First-principles data

The (010) face of monoclinic Ru-Pt-Ni compound Ru2PtNi (C2/m, No. 12) (8.1 Å thin film) was studied in PBEsol, where its density of states within about 0.2 eV of the Fermi level equals 1.745 states/eV per atom.